Computed values

According to ωB97M-V//ωB97X-D3(BJ), gaseous In(CF3)2 (name: bis(trifluoromethyl)indium) (remark: not checked against measurements) has a vertical ionization energy of 8.75 eV, an adiabatic IP of 7.64 eV, an electron affinity (vertical) of 2.31 eV, an EA (adiabatic) of 2.96 eV and a VDE of the anion of 3.45 eV.